B3 aluminium arsenide, ε = +1.5% along [111], all other strain components zero | GFN1-xTB (tight binding) | lowest zone-centre optic mode frequency (negative when imaginary) 325.3 cm-1